We ran vdW-DF-cx on a Hf-for-Zr substitution (next to 3 Si and 4 Zn) in Zr2ZnSi (C2, #5) (1 in 14) and found that its density of electronic states g(E) within roughly 0.4 eV on either side of the Fermi level is 0.665 states/eV per atom.

When a P-for-Se substitution (site 2 of 3) in ordered HfS0.75Se0.75Te0.5 (Cm, #8) (1 in 6) is calculated with HSE06+D3(BJ), the density of electronic states g(E) within roughly 0.4 eV on either side of the Fermi level is 0.111 states/eV per atom.

We ran PBEsol on MnCo2Ni2Pt3 (Cm, #8) and found that its density of electronic states g(E) within roughly 0.4 eV on either side of the Fermi level is 1.139 states/eV per atom, its spin polarization P close to the Fermi level is -40.22 %, its largest atomic spin magnetic moment is 3.393 Bohr magnetons and its mixing enthalpy with respect to Fmm2 MnCo2Ni5 and Fmm2 MnCo2Pt5 is -26.57 meV per atom.

We ran r2SCAN+rVV10+SOC on TiWCoPt (Pmmm) and found that its density of electronic states g(E) within roughly 0.4 eV on either side of the Fermi level is 0.798 states/eV per atom.

When a Sb-for-Sn substitution (site 2 of 4) in ordered Sn0.4Si0.1Ge0.5 (Cm, #8) (1 in 12) is calculated with HSE06, the density of electronic states g(E) within roughly 0.4 eV on either side of the Fermi level is 0.156 states/eV per atom.

We ran r2SCAN+rVV10 on Zr8Cu2FeNi (P422, #89) and found that its density of electronic states g(E) within roughly 0.4 eV on either side of the Fermi level is 1.153 states/eV per atom and its mixing enthalpy with respect to I422 Zr4CuNi and I422 Zr4CuFe is 0.026 meV per atom.

When NiO2F (C222_1, #20) is calculated with r2SCAN+rVV10, the density of electronic states g(E) within roughly 0.4 eV on either side of the Fermi level is 0.474 states/eV per atom.

We ran HSE06 on a neutral Ge vacancy (4-fold site) in Y2Ir4GaGe3 (P-4m2) (30-atom cell) and found that its density of electronic states g(E) within roughly 0.4 eV on either side of the Fermi level is 0.340 states/eV per atom.

When an Ag-for-Ni substitution (site 2 of 2) in Ni6ZnSn (P-6m2, #187) (1 in 18) is calculated with v2-sregTM, the density of electronic states g(E) within roughly 0.4 eV on either side of the Fermi level is 0.964 states/eV per atom and the largest atomic spin magnetic moment is 0.221 Bohr magnetons.

We ran HISS on YRhPt (Imma, #74) and found that its density of electronic states g(E) within roughly 0.4 eV on either side of the Fermi level is 0.591 states/eV per atom.

When FeNi4Zn3 (P4/mmm, #123) is calculated with LDA (VWN), the density of electronic states g(E) within roughly 0.4 eV on either side of the Fermi level is 0.580 states/eV per atom, the spin polarization P close to the Fermi level is -29.09 % and the largest atomic spin magnetic moment is 2.592 Bohr magnetons.

When In substituting for Al in LaAlGe (P63/mmc) (1 in 12) is calculated with PBEsol, the density of electronic states g(E) within roughly 0.4 eV on either side of the Fermi level is 0.392 states/eV per atom.

When a Na-for-Zr substitution (15-fold site) in Zr3AlC (Cmcm, #63) (1 in 18) is calculated with r2SCAN, the density of electronic states g(E) within roughly 0.4 eV on either side of the Fermi level is 0.614 states/eV per atom.

When the neutral Np vacancy in NpCuPO (P4/nmm, #129) (32-atom cell) is calculated with PBEsol+SOC, the density of electronic states g(E) within roughly 0.4 eV on either side of the Fermi level is 1.051 states/eV per atom, the total spin magnetic moment of the cell is 15.6 Bohr magnetons, the largest atomic spin magnetic moment is 2.494 Bohr magnetons and the maximum on-site orbital magnetic moment (absolute value) is 2.205 Bohr magnetons.

When Mn4FeNi5 (P2/m, #10) is calculated with PBEsol, the density of electronic states g(E) within roughly 0.4 eV on either side of the Fermi level is 1.333 states/eV per atom, the spin polarization P close to the Fermi level is -17.86 %, the largest atomic spin magnetic moment is 2.568 Bohr magnetons and the mixing enthalpy with respect to R-3m Mn2Fe3 and R-3m Mn2Ni3 is -13.17 meV per atom.

We ran HSE06 on Cd substituting for Ca (12-fold site) in Ca3Pd9B2Sn (P-3m1) (1 in 6) and found that its density of electronic states g(E) within roughly 0.4 eV on either side of the Fermi level is 0.267 states/eV per atom.

We ran PBEsol on ZrPtAl (P-62m, #189) and found that its density of electronic states g(E) within roughly 0.4 eV on either side of the Fermi level is 0.605 states/eV per atom.

When a Zn-for-Pd substitution (next to 12 Cu) in Pd3Cu7 (P-1, #2) (1 in 9) is calculated with PBEsol, the density of electronic states g(E) within roughly 0.4 eV on either side of the Fermi level is 0.341 states/eV per atom.

We ran LDA on MoWFe6Si4 (I4/mmm) and found that its density of electronic states g(E) within roughly 0.4 eV on either side of the Fermi level is 0.635 states/eV per atom.

We ran r2SCAN+SOC on neutral Pt on the Ag site (site 5 of 7) in PtPdAg14 (Amm2, #38) (32-atom cell) and found that its density of electronic states g(E) within roughly 0.4 eV on either side of the Fermi level is 0.334 states/eV per atom.

When Ni2Se3 (R-3, #148) is calculated with LDA, the density of electronic states g(E) within roughly 0.4 eV on either side of the Fermi level is 0.587 states/eV per atom.

We ran TM on an As-for-Si substitution in CaPdAlSi2 (I-4m2, #119) (1 in 18) and found that its density of electronic states g(E) within roughly 0.4 eV on either side of the Fermi level is 0.225 states/eV per atom.

When V14PdIr (Pm-3m, #221) is calculated with r2SCAN (remark: doubtful: the average over energy may be far from the value at the Fermi level itself, and can even change the other way), the density of electronic states g(E) within roughly 0.4 eV on either side of the Fermi level is 1.152 states/eV per atom.

We ran MS-PBEl on an Au-for-Ag substitution in Ag3Te (Pm-3m, #221) (1 in 24) and found that its density of electronic states g(E) within roughly 0.4 eV on either side of the Fermi level is 0.228 states/eV per atom.